First-principles data

We ran r2SCAN on silver oxide (AgO2) [P42/mnm] and found that its theoretical VBM–CBM gap is 0.00 eV.

When lithium copper phosphide (Li3Cu7P4) [C2/m] is calculated with r2SCAN, the magnetization M is 0.00 Bohr magnetons per atom.

We ran HSE06 on Ba4(CN2)N2 [Pnma] and found that its theoretical lowest direct bandgap is 2.12 eV.

We ran r2SCAN on the Ca-Sn compound Ca5Sn2 [Cccm] (remark: another defect is cheaper) and found that its minimum swap energy ΔE_swap over pairs of unlike atoms is 2.76 eV.

We ran r2SCAN on the (100) surface of Ag26MgF27 [Fm-3m] and found that its E_surf is 0.36 J/m2.

When tantalum nickel boride (Ta4NiB) [P4/mcc] is calculated with r2SCAN, the formation energy per atom is -0.41 eV/atom.

When Hg2GeO4 [Pnma] is calculated with HSE06, the electron complexity factor (HSE06) is 1, the HSE06 conduction-band effective mass in the light-mass direction is 0.18 m₀, the maximum eigenvalue of the electron effective mass tensor at the HSE06 level is 0.27 m₀, the minimum same-k energy spacing from the lowest conduction band to the next near the conduction band minimum in HSE06 is 1.76 eV, the assured electron complexity factor (HSE06) is 1 and the assured conduction-band density of states effective mass at the HSE06 level is 0.22 m₀.

When Na15Sn4 [I-43d] is calculated with r2SCAN, the bulk modulus K is 16 GPa.

When the (111) surface of UPt [Cmcm] is calculated with r2SCAN, the E_surf is 1.17 J/m2.

We ran r2SCAN on the (100) surface of Fe7Al12 [P-1] and found that its r2SCAN-calculated oxygen adsorption energy ΔE_O is -1.389 eV.

We ran r2SCAN on barium gallium nitride (Ba3GaN3) [P63/m] and found that its minimum swap energy ΔE_swap over pairs of unlike atoms is 3.41 eV.

We ran r²SCANh on Sr8CrHf7N16 [C2/m] and found that its magnetization M is 0.06 Bohr magnetons per atom.